Calculations on orthorhombic TaV2Mn3Sn2 [Amm2] with PET-OMat-S (machine-learned potential) yield a formation energy per atom of 0.0 eV atom⁻¹.
With r²SCAN, we obtain for a (001)-oriented surface of monoclinic Ta3Ge5Si [C2] (20.3 Å film) (remark: doubtful: it includes the strain energy of another functional's geometry) a surface formation energy of 1.8 J/m².